Calculated properties

Q: What does SevenNet-l3i5 (machine-learned potential) give for SrCu2GeS4 in No. 121?
A: The formation energy from the elements is -0.76 eV atom⁻¹.

Q: What does LDA give for Cd2Hg3Te5 in I-4m2?
A: The formation energy from the elements is -0.17 eV atom⁻¹.

Task: estimate the r2SCAN result for Al5Ga3N4As4 in Cm.
Answer: formation energy from the elements -0.30 eV atom⁻¹

Task: estimate the RPA@r2SCAN result for NiAuPd3In in No. 187.
Answer: formation energy from the elements -0.20 eV atom⁻¹

Task: estimate the HSE06 result for YPd2Sn2 in No. 139 (remark: doubtful: it includes the strain energy of another functional's geometry).
Answer: formation energy from the elements -0.82 eV atom⁻¹

Q: What does PET-OMAD-S (machine-learned potential) give for Sc5Ag4Zn in No. 123?
A: The formation energy from the elements is -0.32 eV atom⁻¹.

Task: estimate the AM05 result for Sc2In2AlN5 in No. 160 (remark: doubtful: it includes the strain energy of another functional's geometry).
Answer: formation energy from the elements -0.86 eV atom⁻¹

Q: What does r2SCAN+D4 give for Ba2AlO4 in I4/mmm?
A: The formation energy from the elements is -2.84 eV atom⁻¹.

Task: estimate the r2SCAN result for PbHg3Te4 in R3m.
Answer: formation energy from the elements -0.20 eV atom⁻¹

Q: What does PET-OMAD-S (machine-learned potential) give for Rb2PbSe2 in No. 72?
A: The formation energy from the elements is -0.84 eV atom⁻¹.

Task: estimate the MACE-MPA-0 (machine-learned potential) result for Ga4Al3NP6 in No. 160.
Answer: formation energy from the elements -0.47 eV atom⁻¹

Q: What does r2SCAN give for InAl2BAs4 in No. 8?
A: The formation energy from the elements is -0.23 eV atom⁻¹.

Task: estimate the r2SCAN result for VFeCoAg in No. 47 (remark: doubtful: it relaxed to a cell whose proportions differ from the given one's by over 8%).
Answer: formation energy from the elements 0.26 eV atom⁻¹

Task: estimate the PET-OMAD-S (machine-learned potential) result for Cu3AgCd2Si2Te8 in C2.
Answer: formation energy from the elements -0.11 eV atom⁻¹

Q: What does LDA give for Ta2W2Ru in No. 139?
A: The formation energy from the elements is -0.18 eV atom⁻¹.

Q: What does LDA give for Zr5S8 in No. 166 (remark: doubtful: it includes the strain energy of another functional's geometry)?
A: The formation energy from the elements is -1.81 eV atom⁻¹.

Task: estimate the rVV10 result for Cr2Ni2AgAu3 in No. 69 (remark: doubtful: it includes the strain energy of another functional's geometry).
Answer: formation energy from the elements 0.21 eV atom⁻¹

Task: estimate the r2SCAN+D3(BJ) result for Zr3S2Se2Te2 in No. 156 (P3m1 site ordering, fraction of unlike pairs = 26%).
Answer: formation energy from the elements -1.31 eV atom⁻¹

Task: estimate the rev-vdW-DF2 result for C5P4 in R3c.
Answer: formation energy from the elements 1.14 eV atom⁻¹

Task: estimate the vdW-DF-cx result for AgSnSb in No. 216.
Answer: formation energy from the elements 0.08 eV atom⁻¹

Task: estimate the rev-vdW-DF2 result for ZrNbPt2Pd4 in No. 123.
Answer: formation energy from the elements -0.66 eV atom⁻¹

Task: estimate the rev-vdW-DF2 result for TiZr2Se3Te3 in No. 156.
Answer: formation energy from the elements -1.03 eV atom⁻¹

Task: estimate the PET-OMat-S (machine-learned potential) result for PbSn2Se3 in No. 71.
Answer: formation energy from the elements -0.48 eV atom⁻¹

Task: estimate the PET-OMat-S (machine-learned potential) result for Sr4AgAu2Bi in No. 166.
Answer: formation energy from the elements -0.67 eV atom⁻¹

Q: What does r2SCAN+rVV10 give for YInPb2O7 in Imma?
A: The formation energy from the elements is -1.83 eV atom⁻¹.

Task: estimate the optPBE-vdW result for VPt in No. 123.
Answer: formation energy from the elements -0.55 eV atom⁻¹

Q: What does HSE06 give for TiAlO3 in No. 160?
A: The formation energy from the elements is -2.76 eV atom⁻¹.

Q: What does r2SCAN give for ScNi5In2 in I4/mmm?
A: The formation energy from the elements is -0.17 eV atom⁻¹.

Q: What does optB88-vdW give for CdZn4SeTe4 in No. 8 (remark: doubtful: it includes the strain energy of another functional's geometry)?
A: The formation energy from the elements is -0.54 eV atom⁻¹.

Q: What does r2SCAN give for Bi2Ge2O7 in No. 12?
A: The formation energy from the elements is -1.62 eV atom⁻¹.

Task: estimate the r2SCAN+rVV10 result for InBi4Se7 in No. 164.
Answer: formation energy from the elements -0.44 eV atom⁻¹

Q: What does WC give for BaSb4O6 in No. 123?
A: The formation energy from the elements is -1.29 eV atom⁻¹.